Calculated properties

CuAl₂ (space group No. 140) (C16 crystal, stretched in the [110] direction, cell otherwise free to relax) was studied in r²SCAN (remark: the structure may change to another form before the highest stress; past the first instability in r2SCAN), where its interatomic distance for the most elongated Al–Al neighbor pair under 27.5% tensile strain equals 3.466 Å. A Ga atom (bonded to 4 O; 3.56 Å from the defect) at an O vacancy holding two H (charge 0; as two H on metals; the missing O was bonded to 2 In and 2 Ga; nearest metals Ga at 1.6 Å, Ga at 1.9 Å, In at 2.9 Å, In at 3.4 Å and In at 3.5 Å) in amorphous InGaZnO_x (In/Ga/Zn molar ratio 3/2/1) was studied in r²SCAN (remark: such values missed their lab check; a learned potential made the glass; includes a lasting rearrangement of the glass), where its nuclear quadrupole coupling constant C_Q of ⁷¹Ga equals 14.1 MHz and its asymmetry parameter of the nuclear quadrupole interaction equals 0.81. A Zn_Si center in 4H-SiC (polytype 4H, site Si_h, q = -1, unpaired electrons: 1, carrier scattering excluded, direction-averaged) was studied in HSE06 (partly with r2SCAN force constants) + T-matrix and Boltzmann transport (remark: the same calculation in r2SCAN missed its lab check on dopants that give free carriers; the defect's scattering is probably a little low; leaves out scattering by the defect's spin or reorientation; rough, as its electronic state depends on the k-points), where its concentration of defects at which the phonon thermal conductivity at room temperature falls by 10% equals 2e+18 cm^-3 and its concentration of defects at which the phonon thermal conductivity at room temperature falls by 50% equals 4.9e+19 cm^-3. A nearest-neighbor Al_Si–P_Si pair in sinoite (Si₂N₂O) (charge +1, spin 1/2, about C1 symmetry, nucleus: Si with 1 O at 1.61 Å and 3 N at 1.70 to 1.77 Å, 1.77 Å from the atom with the most spin) was studied in PBEsol on HSE06 geometries (remark: the isotropic part lacks core polarization), where its Fermi-contact hyperfine coupling a for silicon-29 equals 17.0 MHz and its axial component b of the ²⁹Si hyperfine tensor (A∥ = a + 2b) equals -0.11 MHz. Within CCSD(T)//ωB97X-D3(BJ), gaseous GaCpMe2 (name: (cyclopentadienyl)dimethylgallium) (remark: not checked against measurements) is found to have a vertical ionization energy of 8.37 eV, an AIE of 7.84 eV, an EA (adiabatic) of 0.16 eV and a vertical electron detachment energy of the anion of 1.20 eV. Interstitial Ge (Geᵢ) diffusion in V₂N (space group No. 162) was studied in optB86b-vdW on r2SCAN geometries (remark: not checked against measurements), where its in-plane migration barrier, (001) plane equals 1.77 eV, its migration barrier in all three dimensions equals 2.69 eV and its formation energy of the highest transition state for Ge migration, referenced to bulk Ge equals 6.47 eV. A nearest-neighbor Sn_Ga–Va_N pair in alpha-GaN (charge +1, spin 1/2, about C1 symmetry, nucleus: Ga with 3 N at 1.92 to 1.96 Å, with the most spin) was studied in r2SCAN on HSE06 geometries, where its ⁶⁹Ga quadrupole coupling constant equals 41.6 MHz and its N↑ − N↓ in the atom's Voronoi cell equals 0.176 electrons. Within LAK with a full core hole on r2SCAN geometries, an O atom (neighbours Ga at 1.82 Å (which has 4 O), Ga at 1.84 Å (4 O), Ga at 2.11 Å (5 O)) in amorphous InGaZnO_x (In/Ga/Zn molar ratio 1/4/1) (quenched structure 2, no defects, broadening of 1 eV, energy axis shifted so the ZnO peak matches experiment) (remark: not checked against measurements; a learned potential made the glass) is found to have an absolute height of the 1st of 2 peaks in the oxygen K-edge absorption spectrum of 1.19 Mb and an O K-edge XAS peak cross-section (peak 2 of 2) of 0.81 Mb. Within HSE06, a nearest-neighbor Mo_In–N_O pair in bixbyite In₂O₃ (space group No. 206) (charge +1, spin 1/2, on the In site with 6 O at a mean 2.19 Å, about C1 symmetry, nucleus: In with 6 O at 2.12 to 2.27 Å, 3.37 Å from the atom with the most spin) is found to have an e²Qq/h of ¹¹⁵In of 110 MHz, a nuclear quadrupole coupling asymmetry η of 0.79, a N↑ − N↓ in the atom's Voronoi cell of 0.008 electrons, a PAW-sphere s spin population of the atom of 0.007 electrons and a p-orbital spin population in the atom's PAW sphere of 0.003 electrons. Within PBEsol on HSE06 geometries, Mg on C's site next to O on C's site in C (space group Fd-3m) (charge +1, spin 3/2, about Cs symmetry, nucleus: O with 2 C at 1.42 Å and 1 Mg at 1.72 Å, part of the defect, 2.09 Å from the atom with the most spin) (remark: the ground state is unsure) is found to have a ¹⁷O hyperfine coupling (Axx + Ayy + Azz)/3 of -59.4 MHz, a ¹⁷O dipolar hyperfine coupling T (A∥ = a_iso + 2T) of -5.18 MHz, an electric quadrupole interaction constant eQV_zz/h of O-17 of -11.8 MHz and a N↑ − N↓ in the atom's Voronoi cell of 0.108 electrons. Within r²SCAN, a Li_Zr center in monoclinic ZrO₂ (charge -1, C1 symmetry, atom: the defect's O, with 1 O, 2 Zr and 1 Li as neighbours) is found to have a single-atom spring constant k_max along the stiffest direction with all other atoms clamped of 24.4 eV/Å², a self-force constant along the middle principal axis with the rest of the lattice frozen of 14.4 eV/Å² and an on-site force constant along the softest direction (all other atoms fixed) of 4.17 eV/Å². Within r2SCAN with HSE06 band edges, a Sb_Mg center in MgZn₇Se₈ (space group No. 216) (alloy with an ordered atomic arrangement) (remark: such peaks were too low in GaN) is found to have a PL band maximum ħω_max for radiative capture of a CBM electron in charge state +2 of 1.65 eV. Within PBEsol ΔSCF on r2SCAN+rVV10 geometries, a surface Cu atom (bonded to 2 H and 7 Cu; 0.2 Å above the adsorbate-free surface's top heavy atom) beside the adsorbed product of the step H2 → H* + H* (H2 dissociates at a bond to H) on clean Cu(110) surface (θ = 0.93 nm⁻²) (remark: the product may have lower forms) is found to have a Cu 2p3/2 BE (vs. EF, one-point calibration to experiment) of 932.72 eV and a binding energy offset of the copper 2p3/2 photoemission peak from the substrate's own peak of -0.09 eV. Within r2SCAN+rVV10, an m-ZrO₂ (001) slab in vacuum (P21/c, 6 cation layers) (2×1 surface cell, unpassivated surfaces, 1 Al_Zr and 1 F_O co-doping per 54 Å² supercell, dopants in the first (outermost) cation layer) (remark: not checked against measurements) is found to have a site-averaged aluminum effective coordination number of 3.9, an average bond length d_avg at the Al site of 1.787 Å, an average q_Bader(Al) of 2.47 e, a mean cation coordination number of F of 1, an average bond length d_avg at the F site of 1.920 Å and an average q_Bader(F) of -0.71 e. An O atom (bonded to 3 In; 3.65 Å from the defect) at an O vacancy with one H 2.9 Å away (charge -1; as H on metal; the missing O was bonded to 1 In and 2 Ga; the metals nearest to the vacant site are Ga at 1.4 Å, Ga at 1.6 Å, In at 2.2 Å, Ga at 2.8 Å and Ga at 3.5 Å) in amorphous In-Ga-Zn oxide (In:Ga:Zn = 2:3:1) was studied in LAK on r2SCAN geometries (remark: such values missed their lab check; a learned potential made the glass; metals trap two of the electrons, and in HSE06 such forms are almost never as stable as charge +1), where its electric quadrupole coupling constant C_Q of the O-17 nucleus equals 5.16 MHz. non-crystalline Ru₄₅Si₃₀N₂₅ (amorphized by a melt-quench cycle) was studied in PBEsol (remark: its elements have begun to separate, so it may depend on the cell's size; not fully relaxed; a learned potential made the glass), where its representative N-to-nearest-N distance equals 2.69 Å, its typical N→Si NN distance equals 1.76 Å, its typical N→Ru NN distance equals 2.04 Å, its representative Si-to-nearest-Si distance equals 2.76 Å, its typical Si→Ru NN distance equals 2.36 Å and its representative Ru-to-nearest-Ru distance equals 2.64 Å.